1. near-interfacial oxygen vacancy in the GeO2/Ge(001) system, 0.6 Å into the amorphous GeO2 from interface 1, total charge 0, reaction: among the atoms of Ge-Ge + HCl, a step that breaks Ge-Ge and O-H and forms Ge-Cl, Ge-O, Ge-H and Ge-O: HISS (remark: one path at one site in one model; may include a change elsewhere in the stack; not checked against measurements) energy of the initial state relative to the neutral site alone and HCl in the gas 1.05 eV, energy of the final state relative to the neutral site alone and HCl in the gas -0.85 eV